{"compound": "amorphous mixed oxide of indium, gallium and zinc in the atomic proportions 2:3:1", "system": "In atom (bonded to 5 O; 3.39 Å from the defect) at interstitial H (charge -1; as H on metal; nearest metals In at 1.9 Å, In at 2.0 Å, Ga at 3.0 Å, Ga at 3.2 Å and In at 3.4 Å)", "method": "DFT (r2SCAN)", "remark": "not checked against measurements; a learned potential made the glass; the structure isn't a minimum in HSE06; usually not the lowest form at this charge; without the cell's charged background, about 0.2 eV higher per unit of positive charge; with the core hole its sign may differ", "initial-state In 1s core-level binding energy shift relative to the In average in the defect-free film [eV]": 0.17, "initial-state ΔBE(In 1s) vs. the same atom without the defect [eV]": 0.05}
{"compound": "indium zinc oxide (amorphous, 2 In per 1 Zn)", "system": "In atom (bonded to 5 O; 2.48 Å from the defect) at an O vacancy holding one H (charge -1; as H on metal; the missing O was bonded to 2 In and 2 Zn; nearest metals Zn at 2.1 Å, Zn at 2.2 Å, In at 2.5 Å, In at 2.5 Å and In at 3.2 Å)", "method": "DFT (r2SCAN)", "remark": "not checked against measurements; a learned potential made the glass; the structure isn't a minimum in HSE06; it may ionize in a larger cell; metals trap two of the electrons, and in HSE06 such forms are almost never as stable as charge +1; includes a lasting rearrangement of the glass; without the cell's charged background, about 0.2 eV higher per unit of positive charge; with the core hole its sign may differ", "initial-state In 1s core-level binding energy shift relative to the In average in the defect-free film [eV]": 0.41, "initial-state ΔBE(In 1s) vs. the same atom without the defect [eV]": 0.18}
{"compound": "indium gallium oxide (amorphous, 2 In per 1 Ga)", "system": "In atom (bonded to 6 O; 3.22 Å from the defect) at an O vacancy (charge 0; the missing O was bonded to 2 In and 1 Ga; nearest metals Ga at 1.7 Å, In at 1.9 Å, In at 2.4 Å, In at 3.0 Å and Ga at 3.1 Å)", "method": "DFT (r2SCAN)", "remark": "not checked against measurements; a learned potential made the glass; with the core hole its sign may differ", "initial-state In 1s core-level binding energy shift relative to the In average in the defect-free film [eV]": -0.12, "initial-state ΔBE(In 1s) vs. the same atom without the defect [eV]": -0.12}
{"compound": "amorphous mixed oxide of indium, gallium and zinc in the atomic proportions 10:1:1", "system": "In atom (bonded to 6 O; to 5 O without the defect; 3.32 Å from the defect) at an O vacancy holding one H (charge -1; as H on metal; the missing O was bonded to 2 In and 1 Ga; nearest metals In at 1.6 Å, In at 2.1 Å, Ga at 2.4 Å, Zn at 3.6 Å and In at 3.9 Å)", "method": "DFT (r2SCAN)", "remark": "not checked against measurements; a learned potential made the glass; it may ionize in a larger cell; metals trap two of the electrons, and in HSE06 such forms are almost never as stable as charge +1; without the cell's charged background, about 0.2 eV higher per unit of positive charge; with the core hole its sign may differ", "initial-state In 1s core-level binding energy shift relative to the In average in the defect-free film [eV]": -0.01, "initial-state ΔBE(In 1s) vs. the same atom without the defect [eV]": -0.02}
{"compound": "indium gallium oxide (amorphous, 1 In per 2 Ga)", "system": "In atom (bonded to 5 O; 3.91 Å from the defect) at an O vacancy (charge +2; the missing O was bonded to 2 In and 2 Ga; nearest metals Ga at 2.3 Å, In at 2.4 Å, Ga at 2.4 Å, In at 2.4 Å and Ga at 3.3 Å)", "method": "DFT (r2SCAN)", "remark": "not checked against measurements; a learned potential made the glass; without the cell's charged background, about 0.2 eV higher per unit of positive charge; with the core hole its sign may differ", "initial-state In 1s core-level binding energy shift relative to the In average in the defect-free film [eV]": 0.66, "initial-state ΔBE(In 1s) vs. the same atom without the defect [eV]": 0.03}
{"compound": "amorphous In-Zn oxide (In:Zn = 1:2)", "system": "In atom (bonded to 6 O and 1 H; to 6 O without the defect; 1.96 Å from the defect) at interstitial H (charge -1; as H on metal; nearest metals Zn at 1.7 Å, Zn at 2.0 Å, In at 2.0 Å, In at 2.8 Å and Zn at 3.3 Å)", "method": "DFT (r2SCAN)", "remark": "not checked against measurements; a learned potential made the glass; it may ionize in a larger cell; usually not the lowest form at this charge; without the cell's charged background, about 0.2 eV higher per unit of positive charge; with the core hole its sign may differ", "initial-state In 1s core-level binding energy shift relative to the In average in the defect-free film [eV]": -0.20, "initial-state ΔBE(In 1s) vs. the same atom without the defect [eV]": 0.10}
{"compound": "amorphous In-Ga oxide (In:Ga = 3:1)", "system": "In atom (bonded to 6 O; 3.57 Å from the defect) at interstitial H (charge -1; as H on metal; nearest metals Ga at 1.6 Å, In at 2.3 Å, In at 3.0 Å, Ga at 3.4 Å and In at 3.5 Å)", "method": "DFT (r2SCAN)", "remark": "not checked against measurements; a learned potential made the glass; usually not the lowest form at this charge; includes a lasting rearrangement of the glass; without the cell's charged background, about 0.2 eV higher per unit of positive charge; with the core hole its sign may differ", "initial-state In 1s core-level binding energy shift relative to the In average in the defect-free film [eV]": 0.29, "initial-state ΔBE(In 1s) vs. the same atom without the defect [eV]": -0.01}
{"compound": "amorphous In-Ga oxide (In:Ga = 1:1)", "system": "In atom (bonded to 5 O and 1 H; to 6 O without the defect; 2.02 Å from the defect) at an O vacancy with one H 3.2 Å away (charge -1; as H on metal; the missing O was bonded to 3 In and 1 Ga; the metals nearest to the vacant site are Ga at 1.7 Å, In at 1.8 Å, In at 2.5 Å, Ga at 3.6 Å and Ga at 3.7 Å)", "method": "DFT (r2SCAN)", "remark": "not checked against measurements; a learned potential made the glass; metals trap two of the electrons, and in HSE06 such forms are almost never as stable as charge +1; without the cell's charged background, about 0.2 eV higher per unit of positive charge; with the core hole its sign may differ", "initial-state In 1s core-level binding energy shift relative to the In average in the defect-free film [eV]": -0.19, "initial-state ΔBE(In 1s) vs. the same atom without the defect [eV]": 0.24}